Simulation summary

Task: estimate the CHGNet 0.3.0 (machine-learned potential) result for a sheet of MoReS4 (remark: without LO-TO splitting).
Answer: highest phonon wavenumber at q = 0 (without LO–TO splitting) 418 cm-1

Task: estimate the MACE-MPA-0 (machine-learned potential) result for Ca2YInSe5 [Cmc21] (remark: without LO-TO splitting).
Answer: highest phonon wavenumber at q = 0 (without LO–TO splitting) 267 cm-1